1. 3-atom Ir cluster on hydroxylated monoclinic HfO2(-111), with 2.3 terminal OH and 2.3 bridging OH per nm², putative ground state, reactive adsorption included: rev-vdW-DF2 (remark: the same calculation in r2SCAN+rVV10 missed its lab check; may include a change of the surface itself; it reacts with the surface, and a lower structure may well be missing) Eb = [n E_adatom/slab − E_cluster/slab − (n − 1) E_slab]/n 1.12 eV, E/atom above the bulk metal 2.87 eV, mean adsorption energy per atom relative to free atoms (positive = exothermic) 4.84 eV
2. a 4-atom Mo cluster on α-cristobalite SiO2(101) with 4.9 Si-H per nm², lowest form found, unreacted with the surface: r2SCAN+rVV10 (remark: this method missed its lab check; rests on an intact structure that is metastable against reacting with the surface; the heaped form may be barely stable, or a saddle) Eb = [n E_adatom/slab − E_cluster/slab − (n − 1) E_slab]/n 2.12 eV, energy to remove one atom from the cluster as an isolated adatom 4.16 eV, E/atom above the bulk metal 3.63 eV, mean adsorption energy per atom relative to free atoms (positive = exothermic) 2.36 eV, dissociation energy into adsorbed 2-atom and 2-atom clusters 3.39 eV